Computed values

trigonal GaNbMoO7 (P3m1, trigonal) by r²SCAN+rVV10 -> atomic volume 15 Å³ per atom
triclinic TiMn3RuP4 (P-1, triclinic) by r²SCAN+rVV10 -> atomic volume 13 Å³ per atom
tetragonal La6VN (I4mm, tetragonal) by r²SCAN -> atomic volume 32 Å³ per atom
orthorhombic CuMg3SbF5 (Pmn21, orthorhombic) by r²SCAN+rVV10 -> atomic volume 13 Å³ per atom
monoclinic Na2CuCoF6 (P21/c, monoclinic) by HSE06 -> atomic volume 12 Å³ per atom
triclinic Bi4O5S (P1, triclinic) by r²SCAN+rVV10 -> atomic volume 18 Å³ per atom
orthorhombic BiAlO3 (Pna21, orthorhombic), NSP calculation by r²SCAN -> atomic volume 15 Å³ per atom
monoclinic CsCuFe2Se3S (Pc, monoclinic) by r²SCAN -> atomic volume 29 Å³ per atom